Simulation summary

Compound	Space group	Case	Functional	Result	experiment
GaLi₂Mo₅	I4/mmm, tetragonal	-	PBE	volume 14.8 Å³/atom	-
ClFeO₄W	P4/nmm, tetragonal	-	r2SCAN+rVV10	formation energy -1.92 eV/atom	-
F₄LiTi	I4₁/a, tetragonal	-	r2SCAN	volume 9.9 Å³/atom	-
B₂Ru	Pmmn, orthorhombic	-	PBE	density 7.52 g/cm³; energy above competing phases -12 meV/atom; cohesive energy 6.71 eV/atom; states at Fermi level 0.21 per eV per atom	density = 7.567 g/cm³ (X-ray)
C₂SSr₂	Cmme, orthorhombic	start: HSE06	GW (G0W0 from HSE06)	computed band gap 4.13 eV	-
CaMg9O10	Pmmm	-	PBEsol	density 3.54 g/cm³	-
GaNd₃O₆	Cmc2₁, orthorhombic	-	r2SCAN	density 6.65 g/cm³; energy above competing phases -21 meV/atom	-
Ca₂GeIr₂	C2/c, monoclinic	non-spin-polarized	r2SCAN	volume 20.8 Å³/atom	-
KCu4Se3	P4/mmm	-	rev-vdW-DF2	volume 19.4 Å³/atom	-
Mg₂Se₄Zr	Cmmm, orthorhombic	-	r2SCAN	formation energy -1.48 eV/atom	-
BaCsS₆Ta₂	Cm, monoclinic	-	HSE06	computed band gap 0.35 eV	-
Ba₂CdP₂	Cmc2₁, orthorhombic	-	r2SCAN	bulk modulus 41 GPa	-